Simulation summary

At the DFT (PBEsol) level, the (112̄0) face of PdIr (space group #166) (t_film = 5.4 Å) shows a vacuum work function of 5.2 eV.
At the DFT-LDA level, the (101) face of AlPt (space group #123) (t_film = 12.8 Å) shows a vacuum work function of 5.0 eV.
At the DFT (PBE) level, a two-dimensional crystal of ReMoS₄ (space group #51) (1 layer thick) shows a vacuum work function of 4.5 eV.
According to DFT (PBEsol), a (101̄0) thin film of ordered Ta₀.₅Nb₀.₅C (approximately 8 Å thick) has a vacuum work function of 4.7 eV.
According to DFT (PBE), the (0001) face of double hexagonal close-packed lanthanum metal (t_film = 21.2 Å) has a vacuum work function of 3.2 eV. In the lab, La (α, hexagonal, P63/mmc) shows a work function of 3.5 eV.
At the DFT (PBEsol) level, the (010) surface of ZrTiSi2 (space group P21/m) (7.4 Å film) shows a vacuum work function of 3.8 eV.
At the r2SCAN+rVV10 level, the (001) face of TiCr₂S₄ (space group #12) (t_film = 10.6 Å) (remark: doubtful) shows a vacuum work function of 4.8 eV.
According to rev-vdW-DF2, a (112̄0) thin film of Hg₂Th (approximately 7 Å thick) has a vacuum work function of 4.3 eV.
At the DFT (PBE) level, a (001) thin film of TiSi₂ (titanium disilicide) (ca. 9 Å thick, outermost titanium exchanged for zirconium) shows a vacuum work function of 3.4 eV.
At the DFT (PBEsol) level, the (001) face of InTa₄Te₄Se₄ (space group #216) (t_film = 11.2 Å) shows a vacuum work function of 4.6 eV.
According to BLYP, the (110) face of rock-salt cadmium monoxide (t_film = 5.0 Å) has a vacuum work function of 4.8 eV.
At the RPBE level, the (001) surface of Pt (space group Fm-3m) (17.6 Å film) shows a vacuum work function of 5.5 eV. In experiments on Pt (fcc, Fm-3m), the work function is 5.65 eV (298 K).